At the r²SCAN+rVV10 level, the GaN (0001) face bearing NH3 on one in four first-layer Ga atoms and NH2 on all the others, once it has adsorbed 1.9 HF/nm² (1.05 nm² cell) (remark: the polar slab has an unscreened field) shows a ⟨q_Bader⟩, added F, CN_Ga = 1 of -0.80 e and a mean length of the F-Ga bonds formed by added F with Ga coordination number 1 of 1.836 Å.
At the rev-vdW-DF2 level, a bilayer of GaSe-type GaInSe2 (Se-In-Ga-Se from the bottom) on ZrSe2 midway between AbC AbbA and AbC BccB stacking (sites lettered from the bottom, anions in capitals, strained to a common lattice) (remark: not checked against measurements) shows an electrostatic potential offset between vacuum plateaus (top minus bottom) of 292.5 mV.
According to HSE06 on r²SCAN+rVV10 geometries, N-substituted o-HfO2 (Pca2₁, polar) with N on 3.12% of anion sites and compensating vacancies on 1.56% of O sites ((111) film at 0% biaxial strain, Hf32O61N2 cell, uniform polarization reversal with oxygen crossing the cation planes, through Pbcm) (remark: not checked against measurements) has a polarization reversal barrier of 208.6 meV per formula unit.
According to ωB97M-V//r²SCAN+rVV10, the reaction Zr(CF3COO)2* + F* + CF3COOH(g) → Zr(CF3COO)3* + HF(g) at the added Zr atom (originally bonded to 6 F) on β-ZrF4(100) decorated with a single ZrF4 unit (1.54 nm² cell) (remark: not checked against measurements) has a ΔE_uptake of the ligand of -0.08 eV.
According to HSE06 on r²SCAN geometries, Ni_Ga substitutional defect at a 30° Shockley partial with P core in GaP (F-43m) (Burgers vector 1/6⟨112⟩, line along ⟨110⟩, glide plane (111), core structure: glide set, with its core atoms paired along the line, one defect per 15.4 Å of line) (remark: not checked against measurements; one charge is missing in this method) has a (0/-1) transition level above the bulk valence band maximum for the defect in bulk material of 0.38 eV and a (-1/-2) transition level above the bulk valence band maximum for the defect in bulk material of 1.64 eV.
At the r2SCAN level, an O atom (bonded to 4 Zn; 3.69 Å from the defect) at an O vacancy holding two H (charge +2; as one H on metal and a hydroxyl; the missing O was bonded to 1 Ga and 3 Zn; nearest metals Ga at 1.8 Å, Zn at 1.9 Å, Zn at 2.5 Å, Ga at 3.2 Å and Zn at 3.2 Å) in a-GaZnO (Ga:Zn = 1:5) (remark: not checked against measurements; a learned potential made the glass; without the cell's charged background, about 0.2 eV higher per unit of positive charge; with the core hole its sign may differ) shows an initial-state O 1s core-level binding energy shift relative to the O average in the defect-free film of -0.39 eV and a ΔEB(O 1s, initial state) with respect to the same site in the defect-free cell of 0.10 eV.
According to HSE06, Ti on Hf's site next to interstitial O in monoclinic HfO2 (P21/c) (charge -1, spin 1/2, about C1 symmetry, nucleus: Ti with 7 O at 1.86 to 2.52 Å, part of the defect, 3.61 Å from the atom with the most spin) (remark: this charge is never the stable one) has a net unpaired spin inside the atomic Voronoi polyhedron of -0.001 electrons and an integrated d spin density inside the atomic PAW sphere of -0.001 electrons.
According to HSE06, F on O's site next to La on Zr's site in monoclinic ZrO2 (P21/c) (charge +1, spin 1/2, on the O site with 3 Zr at a mean 2.09 Å, about C1 symmetry, nucleus: O with 2 Zr at 2.06 to 2.12 Å, 1 O at 2.10 Å and 1 La at 2.36 Å, with the most spin) (remark: a lower, rearranged state exists) has an isotropic hyperfine parameter a for ¹⁷O of -58.3 MHz, an axial component of the ¹⁷O hyperfine tensor, (A∥ − A_iso)/2 of -79.9 MHz, a CQ(¹⁷O) of -8.10 MHz, a quadrupolar asymmetry parameter ηQ of 0.28, a net unpaired spin inside the atomic Voronoi polyhedron of 0.485 electrons and a Ns↑ − Ns↓ in the atom's PAW sphere of 0.010 electrons.
According to harmonic transition-state theory on r²SCAN+rVV10//rev-vdW-DF2, SiH3CH3(ads) → SiH2CH3(ads) + H(ads) on Si-terminated PtSi(011), axes b < a < c, at an F precoverage of 5.1 nm⁻² (1.58 nm² cell) (remark: the same calculation in rev-vdW-DF2 missed its lab check on clean surfaces' barriers; any barrier to entering the layer is left out) has a common logarithm of the reaction probability per surface collision from the gas phase at 300 °C, layer blocking not included of -3.2.
According to r2SCAN, (111) cleavage through a layer of substitutional Pt on Rh sites in Rh (Fm-3m) (4.0 Pt per nm² or 1 per 4 primitive cells of the plane, neutral cell, cut between atomic planes 2.19 Å apart, with Pt in the crystal before cleaving) (remark: r2SCAN probably overstates the clean faces' magnetism) has a QTAIM atomic charge q(Pt) of -0.30 e and a shortest platinum-rhodium distance of 2.687 Å.
At the ωB97M-V/SMD//B3LYP-D4 level, the fourth intermediate in the aqueous cleavage of the Ge-N bond of GeF3-NHGe(OH)3 (a cluster model of the oxidised surface of a nitride of Ge) by H2O2 (keeping its O-O bond) (3 further explicit waters, etchant at 1 mol/L, associative path; at this point: adduct) shows a Wiberg bond index of the Ge–N bond to the leaving group of 0.47, a q_IAO(central Ge) of 1.78 e and an IAO partial charge of the leaving nitrogen atom of -0.88 e.
According to ωB97M-V//ωB97X-D3(BJ), the gas-phase dissociation CoF(iPr-amd)⁺ → Co(iPr-amd) + F⁺ (iPr-amd: N,N'-diisopropylacetamidinato) (remark: not checked against measurements; a ground state's spin is unsure) has a 0 K dissociation energy of 15.44 eV.
According to r²SCAN+rVV10, the initially bare monoclinic WO3 (001) surface after exchanging 2.8 O nm⁻² for 2 Br apiece (1.08 nm² cell) has a N_broken (back bonds, per cell) of 0.
According to HISS, the F_O defect in a-Ga-Zn-O (Ga/Zn = 1/1) (mean over sites) (remark: a learned potential made the glass; not checked against measurements; some of its traps are shallow in r2SCAN, and may ionise in a larger cell) has a (+/-) level's depth below the conduction band minimum of 0.08 eV.
According to r²SCAN+rVV10, a surface O atom (bonded to Si, and to Hf of the adsorbate; 1.5 Å above the adsorbate-free surface's top heavy atom) beside the adsorbed product of the step Hf(NEtMe)4 → Hf(NEtMe)3* + NEtMe* on siloxane-bridged bare (0001) termination of α-quartz SiO2 (coverage 0.70 per nm²) (remark: the product may have lower forms) has an O–Si bond length of 1.68 Å and a substrate–adsorbate bond distance d(O–Hf) of 1.94 Å.
At the r2SCAN level, a Ga atom (with a share of the trapped electrons; neighbours O at 1.90, 1.92 and 1.97 Å; nearest metal Ga at 2.52 Å; 4.04 Å from the defect) at interstitial H (charge -1; as a hydroxyl; nearest metals Zn at 2.3 Å, Ga at 2.5 Å, Ga at 3.1 Å, Zn at 3.4 Å and Ga at 3.4 Å) in a-GaZnO (Ga:Zn = 2:1) (remark: a learned potential made the glass; metals trap two of the electrons) shows a ns(defect) − ns(no defect) within the same atom's sphere of 0.12.
At the r2SCAN level, an O atom (bonded to 3 Ga; 3.58 Å from the defect) at interstitial H (charge -1; as a hydroxyl; nearest metals Ga at 2.3 Å, In at 2.4 Å, In at 2.5 Å, In at 2.7 Å and In at 2.8 Å) in a-InGaO (In:Ga = 2:1) (remark: such values missed their lab check; a learned potential made the glass; it may ionize in a larger cell; metals trap two of the electrons, and in HSE06 such forms are almost never as stable as charge +1) shows a ¹⁷O quadrupole coupling constant (C_Q) of 5.93 MHz and a ηQ of 0.34.
At the r2SCAN level, an O atom (bonded to 1 Ga and 2 Zn; 3.24 Å from the defect) at an O vacancy holding one H (charge -1; as H on metal; the missing O was bonded to 1 Ga and 2 Zn; nearest metals Zn at 1.3 Å, Zn at 2.0 Å, Ga at 2.7 Å, Ga at 3.2 Å and Ga at 3.4 Å) in a-GaZnO (Ga:Zn = 1:2) (remark: not checked against measurements; a learned potential made the glass; metals trap two of the electrons, and in HSE06 such forms are almost never as stable as charge +1; without the cell's charged background, about 0.2 eV higher per unit of positive charge; with the core hole its sign may differ) shows an initial-state O 1s core-level binding energy shift relative to the O average in the defect-free film of 0.06 eV and a ΔEB(O 1s, initial state) with respect to the same site in the defect-free cell of -0.04 eV.
According to PBEsol ΔSCF on r²SCAN+rVV10 geometries, an O atom (bonded to S and Zn of the surface; O-surface S 1.51 Å, O-surface Zn 1.96 Å; one of 2 alike) of reacted O3 (split into 3 × O (on S and Zn)) on bare zinc-blende ZnS(110) (coverage 0.82 per nm²) (remark: not checked against measurements; other products may be lower) has a chemical shift ΔEb of the oxygen 1s binding energy relative to oxygen bonded to oxygen in O3 vapour of -5.14 eV.
According to r2SCAN, a pair made of a substitutional Be impurity at the Al site and a substitutional Be impurity at the Al site (Be_Al–Be_Al) in B3 AlAs (in its lowest form at each charge) (remark: the pair may not be bound; not checked against measurements) has a P_min (q = -2, EF at VBM), lowest principal value of the elastic dipole tensor Pij (P > 0 for expansion) of -9.7 eV, an intermediate principal value of the elastic dipole tensor (positive = expansive) for charge state -2, Fermi level at the VBM of -9.6 eV and a largest principal value of the elastic dipole tensor in charge state -2 with the Fermi level at the VBM (positive for lattice expansion) of -9.5 eV.
At the r²SCAN+rVV10//rev-vdW-DF2 level, Ti(C6H6)2 adsorbed on Si/Ti-terminated Ti5Si3(0001) (remark: the same calculation in rev-vdW-DF2 missed its lab check; run without spin, with rev-vdW-DF2's change with spin added) shows an adsorption energy (negative values indicate binding) of -2.69 eV and a formation energy referenced to solid Ti and gas-phase CH4 and H2 of 11.62 eV.
According to HSE06 on r²SCAN+rVV10 geometries, Hf0.5Zr0.5O2:(Al,H) in the polar Pca2₁ phase, 6.25% cation-site Al and 3.12% anion-site H (stress-free, one quasi-random Hf15Zr15Al2O62H2 cell, uniform polarization reversal through the tetragonal structure) has a calculated bandgap energy (at the transition state) of 5.67 eV.
At the optB88-vdW//rev-vdW-DF2 level, the elementary step SiH3Cl* → SiH2Cl* + H* on CoSi(100) (Co/Si termination, CO precoverage 3.4 nm⁻²) (1.17 nm² cell) (remark: the same calculation in rev-vdW-DF2 missed its lab check on clean surfaces' barriers; the clean surface's value is doubtful) shows a difference in gas-referenced transition-state energy between the covered and clean surfaces (covered − clean) of -0.14 eV.
According to rev-vdW-DF2, Ir(CH2CHCHCH2)Cp adsorbed on Ir(111) precovered with 5.6 NH per nm² (1.61 nm² cell) (remark: the layer has a lower arrangement that the search missed; the search may have missed a lower arrangement of the layer) has a sum of net atomic Bader charges over the adsorbate of 0.03 e, an adsorbate-induced work function change of -0.25 eV and a highest-frequency harmonic mode of the adsorbate of 3153 cm^-1.
At the r2SCAN level, an H atom (neighbours Ga at 1.53 Å (which has 3 O); nearest O at 2.37 and 2.40 Å) at interstitial H (charge -1; as H on metal; nearest metals Ga at 1.5 Å, Ga at 2.7 Å, Ga at 2.8 Å, Ga at 2.9 Å and Ga at 3.1 Å) in amorphous In-Ga oxide (In:Ga = 1:5) (remark: such values missed their lab check, which had only other elements; a learned potential made the glass; usually not the lowest form at this charge) shows a ²H quadrupole coupling C_Q (eQV_zz/h) of 0.081 MHz and a ηQ of 0.05.
According to a mean-field microkinetic model on rev-vdW-DF2 (worse than guessing on published processes), thermal atomic layer deposition of Ni on Ni(111) using NiCl2, O2 and H2, pulsed in that order (doses: 10 Pa for 2 s then 100 Pa for 10 s then 100 Pa for 10 s, with 5 s purges) (remark: this model missed its lab check; growth may be false or begin too cold, as the functionals may put it too far downhill; may miss an oxide, with no Hubbard U; the precursor would condense; the film may be impure; by-products leave only because the model's crowding weakens their binding; near this end, growth may be false, as a reactant would probably just condense) has an ALD window start temperature (temperature scan 50 to 400 °C) of 75 °C.
At the TASK on r²SCAN geometries level, Zn2SnO4 (P4122) with Ge on 25% of the Sn sites (3.1×10²¹ cm⁻³) (periodic array of neutral dopants, at the undoped r2SCAN lattice, no spin-orbit coupling) (remark: not checked against measurements) shows a v_doped/v_undoped (conduction band velocity, supercell folding corrected, at the filling level for one electron per dopant) of 1.01, a spectral weight of the unfolded conduction band at the level corresponding to one electron per dopant of 98 %, a fraction of conduction-band weight on germanium at the level one electron per dopant would fill to of 5.2 % and a fraction of the conduction band on the replaced host atom prior to doping, at the filling level for one electron per dopant of 6.4 %.
At the optB88-vdW//rev-vdW-DF2 level, the reaction HfH(cyclo[CCHCHCHCH])(Cp)* → HfH(Cp)* + cyclo[CCHCHCHCH]* on Hf/N-terminated HfN(100) (remark: the same calculation in rev-vdW-DF2 missed its lab check; the saddle has no imaginary mode on a rigid slab) shows a forward activation barrier from the adsorbed reactant of 1.50 eV.
At the r²SCAN+rVV10 on r²SCAN geometries level, the recoil ejection of WH from the surface of (110)-oriented tungsten with 14.2 × 10¹⁴ hydrogen atoms/cm² added to its bare surface (kick along the outward normal to the group WH as a whole with ligands that it shared with its neighbours, which has 10 W-W, 2 W-H and 2 H-W bonds to the surface and whose W lies 1.10 Å below the highest atom, 0.85 nm² cell at 0 K) (remark: the same calculation in r2SCAN missed its lab check on differences between elements' cohesive energies) shows a ΔE for removal of neutral WH to infinity (all atoms frozen) of 10.92 eV.
At the one-shot HSE06 on r²SCAN+rVV10 orbitals and geometries level, a free-standing (11-20) film of 6 cation layers cut from α (corundum, R-3c) Al2O3 (indexed on a 4.8 × 4.8 × 13.0 Å cell, with 1 × (3 O replaced by 2 N) on each face per 36 Å² cell) (remark: this method missed its lab check; the k-mesh can miss a band edge) shows an E_vac − E_VBM(bulk) averaged over both surfaces of 8.45 eV.
At the PBE0-D3(BJ)//ωB97X-D3(BJ) level, gaseous LaCl3(PMe3) (name: trichloro(trimethylphosphine)lanthanum) (remark: not checked against measurements) shows an ionization energy without geometry relaxation of 9.37 eV, an IP_ad of 8.09 eV, a vertical electron affinity EA_v of 0.27 eV, an adiabatic electron affinity (EA_a) of 0.72 eV and a VDE (anion) of 1.19 eV.
At the LC-ωPBE-D3(BJ)/SMD//B3LYP-D4 level, Si–O bond cleavage in Si(OH)2F-OSiH3 (a cluster model of SiO2) by HF in aqueous solution (6 further explicit waters, etchant at 1 mol/L, an alternative to the lowest path found, associative path) (remark: this method missed its lab check) shows a ΔG‡ at 25 °C (maximum rise in G from the reactants or any prior minimum) of 43.4 kJ mol⁻¹.